Sn2Pb2S2TeSe (space group Pm, #6); DFT-HSE06 (remark: doubtful: it includes the strain energy of another functional's geometry); ΔH_mix relative to PbSnSSe (R3m) and PbSnSTe (R3m): 5.526 meV per atom